Simulation summary

Within DFT-PBEsol, Al₄AsBi₃ [P-43m] is found to have a formation energy of 0.01 eV/atom.
AgNi₅ [Cmmm] was studied in DFT-PBEsol, where its net magnetic moment equals 0.46 μB/atom.
Within DFT-r2SCAN, As₃Cd₄Cu₄P [I4mm] (on the lattice of Mg4Cu4As3P) (remark: without LO-TO splitting) is found to have a highest zone-center phonon frequency of 293 cm-1.
Within DFT-PBEsol, BaPtN [P42/mmc] (remark: without LO-TO splitting) is found to have a highest zone-center phonon frequency of 790 cm-1.
YZn2Ge [P4/mmm] was studied in DFT-PBEsol, where its lowest optical phonon at the zone centre (negative if imaginary) equals 69.12 cm⁻¹.
Within DFT-PBEsol, NaLi3Sr2S4 [Cm] (on the lattice of NaLi3Sr2Se4) (remark: without LO-TO splitting) is found to have a highest zone-center phonon frequency of 335 cm-1.
NiTa [P4/nmm] (-0.75% biaxial strain in the (001) plane) was studied in DFT-r2SCAN, where its strain normal to the (001) plane equals 0.821 %.
As₂Cs₃Li₃ [R-3m] was studied in WC, where its formation energy equals -0.60 eV/atom.